Simulation summary

the In0.1875Al0.8125As0.125Sb0.875/aluminum antimonide interface, strained to InAs (001) was studied in HSE06 + SOC, where its Ec(AlSb) - Ec(In0.1875Al0.8125As0.125Sb0.875) equals -0.011 eV, its Ev(In0.1875Al0.8125As0.125Sb0.875) - Ev(AlSb) equals 0.058 eV, its theoretical Eg(In0.1875Al0.8125As0.125Sb0.875) equals 1.372 eV and its theoretical Eg(AlSb) equals 1.419 eV.
Within HSE06 + SOC, the In0.125Al0.625Ga0.25As/gallium arsenide interface, strained to GaAs (110) is found to have an Ec(GaAs) - Ec(In0.125Al0.625Ga0.25As) of -0.223 eV, an Ev(In0.125Al0.625Ga0.25As) - Ev(GaAs) of -0.273 eV, a theoretical Eg(In0.125Al0.625Ga0.25As) of 1.800 eV and a theoretical Eg(GaAs) of 1.304 eV.
Within HSE06 + SOC, the ZnCdTe (18.75% Zn)/cadmium telluride interface, strained to CdTe (001) is found to have an Ec(CdTe) - Ec(Zn0.1875Cd0.8125Te) of -0.049 eV, an Ev(Zn0.1875Cd0.8125Te) - Ev(CdTe) of 0.031 eV, a theoretical Eg(Zn0.1875Cd0.8125Te) of 1.285 eV and a theoretical Eg(CdTe) of 1.266 eV.
Within a dielectric-dependent hybrid + SOC, the Sr0.5Pb0.5TiO3/KNb0.75Sb0.25O3 interface, strained to SrTiO3 (001) (remark: this method failed a lab check: barrier for electrons) is found to have an Ec(KNb0.75Sb0.25O3) - Ec(Sr0.5Pb0.5TiO3) of -0.627 eV.
the lanthanum scandate/K0.5Ag0.5Ta0.25Nb0.75O3 interface, strained to K0.5Ag0.5Ta0.25Nb0.75O3 (001) was studied in a dielectric-dependent hybrid + SOC (remark: this method failed a lab check: barrier for electrons), where its Ec(K0.5Ag0.5Ta0.25Nb0.75O3) - Ec(LaScO3) equals -3.046 eV.
the InGaSb (43.75% In)/gallium antimonide interface, strained to GaSb (001) was studied in HSE06 + SOC, where its Ec(GaSb) - Ec(In0.4375Ga0.5625Sb) equals 0.124 eV, its Ev(In0.4375Ga0.5625Sb) - Ev(GaSb) equals 0.139 eV, its theoretical Eg(In0.4375Ga0.5625Sb) equals 0.326 eV and its theoretical Eg(GaSb) equals 0.589 eV.
the CdSTe (43.75% Te)/zinc telluride interface, strained to GaSb (001) was studied in HSE06 + SOC, where its Ec(ZnTe) - Ec(CdS0.5625Te0.4375) equals 1.105 eV, its Ev(CdS0.5625Te0.4375) - Ev(ZnTe) equals -0.455 eV, its theoretical Eg(CdS0.5625Te0.4375) equals 1.308 eV and its theoretical Eg(ZnTe) equals 1.959 eV.
the AlGaAs (18.75% Al)/GaAsP (31.25% P) interface, strained to GaAs0.875P0.125 (001) was studied in HSE06 + SOC, where its Ec(GaAs0.6875P0.3125) - Ec(Al0.1875Ga0.8125As) equals 0.040 eV, its Ev(Al0.1875Ga0.8125As) - Ev(GaAs0.6875P0.3125) equals 0.021 eV, its theoretical Eg(Al0.1875Ga0.8125As) equals 1.562 eV and its theoretical Eg(GaAs0.6875P0.3125) equals 1.622 eV.
Within HSE06 + SOC, the In0.5625Al0.0625Ga0.375P/AlGaAs (31.25% Al) interface, strained to GaAs (110) is found to have an Ec(Al0.3125Ga0.6875As) - Ec(In0.5625Al0.0625Ga0.375P) of 0.079 eV, an Ev(In0.5625Al0.0625Ga0.375P) - Ev(Al0.3125Ga0.6875As) of -0.288 eV, a theoretical Eg(In0.5625Al0.0625Ga0.375P) of 1.928 eV and a theoretical Eg(Al0.3125Ga0.6875As) of 1.719 eV.
Within HSE06 + SOC, GaAs0.9375P0.0625/GaAs0.625P0.375 on GaAs(001) is found to have an Ec(GaAs0.625P0.375) - Ec(GaAs0.9375P0.0625) of 0.166 eV, an Ev(GaAs0.9375P0.0625) - Ev(GaAs0.625P0.375) of 0.085 eV, a theoretical Eg(GaAs0.9375P0.0625) of 1.354 eV and a theoretical Eg(GaAs0.625P0.375) of 1.605 eV.
the lead metastannate/Sr0.5Pb0.5SnO3 interface, strained to Sr0.5Pb0.5SnO3 (001) was studied in a dielectric-dependent hybrid + SOC (remark: this method failed a lab check: barrier for electrons), where its Ec(Sr0.5Pb0.5SnO3) - Ec(PbSnO3) equals 0.140 eV.
the β-(Al0.625Ga0.375)2O3/β-Al1.25In0.25Ga0.5O3 interface, strained to β-Al1.25In0.25Ga0.5O3 (010) was studied in a dielectric-dependent hybrid + SOC, where its Ec(β-Al1.25In0.25Ga0.5O3) - Ec(β-(Al0.625Ga0.375)2O3) equals -0.587 eV, its theoretical Eg(β-(Al0.625Ga0.375)2O3) equals 6.545 eV and its theoretical Eg(β-Al1.25In0.25Ga0.5O3) equals 6.031 eV.
Within HSE06 + SOC, the SiGe (71.875% Ge)/silicon interface, strained to Si0.25Ge0.75 (001) is found to have an Ec(Si) - Ec(Si0.28125Ge0.71875) of -0.664 eV, an Ev(Si0.28125Ge0.71875) - Ev(Si) of 0.375 eV, a theoretical Eg(Si0.28125Ge0.71875) of 0.917 eV and a theoretical Eg(Si) of 0.627 eV.
MgTe/Hg0.4375Mg0.5625Te on CdTe(110) was studied in HSE06 + SOC, where its Ec(Hg0.4375Mg0.5625Te) - Ec(MgTe) equals -1.055 eV, its Ev(MgTe) - Ev(Hg0.4375Mg0.5625Te) equals -0.543 eV, its theoretical Eg(MgTe) equals 2.891 eV and its theoretical Eg(Hg0.4375Mg0.5625Te) equals 1.293 eV.
Within HSE06 + SOC, GaAs0.875P0.125/Al0.5Ga0.5P0.625Sb0.375 on AlAs0.6875P0.3125(110) is found to have an Ec(Al0.5Ga0.5P0.625Sb0.375) - Ec(GaAs0.875P0.125) of -0.213 eV, an Ev(GaAs0.875P0.125) - Ev(Al0.5Ga0.5P0.625Sb0.375) of -0.077 eV, a theoretical Eg(GaAs0.875P0.125) of 1.498 eV and a theoretical Eg(Al0.5Ga0.5P0.625Sb0.375) of 1.208 eV.
Within HSE06 + SOC, the In0.1875Ga0.8125As0.4375Sb0.5625/In0.3125Al0.5625Ga0.125Sb interface, strained to GaSb (001) is found to have an Ec(In0.3125Al0.5625Ga0.125Sb) - Ec(In0.1875Ga0.8125As0.4375Sb0.5625) of 0.908 eV, an Ev(In0.1875Ga0.8125As0.4375Sb0.5625) - Ev(In0.3125Al0.5625Ga0.125Sb) of 0.009 eV, a theoretical Eg(In0.1875Ga0.8125As0.4375Sb0.5625) of 0.240 eV and a theoretical Eg(In0.3125Al0.5625Ga0.125Sb) of 1.157 eV.